Simulation summary

## orthorhombic Pb3O4(100) grown on cubic SrTiO3(110)
r²SCAN+rVV10 with HSE06 band edges results
VBO (film − the substrate): 0.625 eV
CBO (film − the substrate): -0.969 eV

## rhombohedral KPrS2(10-14) grown on orthorhombic GeS(100), fit 2
r²SCAN+rVV10 with HSE06 band edges results
remark: 4f levels left out
VBO (film − the substrate): -1.12 eV
CBO (film − the substrate): 0.266 eV